Calculated properties

At the M06-SX level, rhombohedral GaBPAs (R3m) shows a calculated band gap of 0.71 eV.